Simulation summary

Formula	Space group	Case	Functional	Remark	Result	expt.
Mg2 N4 Si1 Sn1	I4̄2m	at 5 GPa	PBEsol	-	calculated direct gap E_g,dir 2.027 eV	-
BaZnAgGe2	I-4m2	-	PET-OMAD-S (machine-learned potential)	-	ΔE_f -0.40 eV/atom	-
TiRhPdCu intermetallic	Pmmm	-	vdW-DF3-opt1	-	density of states within about 0.2 eV of the Fermi energy 0.252 states/eV per atom; average Fermi velocity 3.393 10⁵ m/s	-
strontium zirconium nitride SrZrN₂	R3̄m	+2.4% biaxial strain in the (0001) plane	HSE06	-	ε_⊥ (normal to the (0001) plane) -0.952 %	-
As1 Mg1 P1 Sn1	Cc	-	LAK	-	hole effective mass (harmonic mean over directions) 0.296 m₀	-
zirconium vanadium iodide ZrVI₆	P3̄1m	-	PBEsol0	not the ground state	highest spin moment of any atom 2.716 μ_B	-
AgGaSe2	R-3m	-	r²SCAN	-	calculated band gap 0.36 eV	AgGaSe2 (chalcopyrite, I-42d): band gap = 1.8 eV (298 K)
Al4 N3 P1	P4̄3m	at 4 GPa	r²SCAN	-	volume per atom 12.3 Å³ per atom	-
Pt₃Au₆ZnHg₂ intermetallic	Cmm2	-	BEEF-vdW	-	density of states within about 0.4 eV of the Fermi energy 0.332 states/eV per atom; enthalpy of mixing ΔH_mix from the P4mm end members PtAu₂Zn and PtAu₂Hg 13.40 meV atom⁻¹	-
zincblende boron phosphide	-	-1% biaxial strain in the (110) plane	TM	-	strain energy 3.360 meV atom⁻¹; average in-plane normal stress (+ tensile, − compressive) -4.622 GPa	-
As1 In8 P7	P3m1	-	PBEsol	without LO-TO splitting	highest optical phonon frequency at Γ 330 cm⁻¹	-
scandium carbide Sc₅C	R3̄m	-	SG4	-	ΔE_f -0.20 eV/atom	-